Calculated properties

TaC (space group Fm-3m), interstitial O, under 1 bar of O2, if no compound forms by r2SCAN+rVV10 on rescaled r2SCAN geometries (remark: not checked against measurements) -> log10 of the oxygen solubility (atoms per host atom) at 100 °C -30.9, log10 of the oxygen solubility (atoms per host atom) at 400 °C -19.1, log10 of the oxygen solubility (atoms per host atom) at 800 °C -13.6